We ran DFT-HSE06 on Hf2Nb2CN2 (space group No. 44) and found that its ΘD (elastic) is 525.3 K. When Hg4SSe3 (space group No. 6) is calculated with DFT-PBEsol, the ΘD (elastic) is 147.2 K.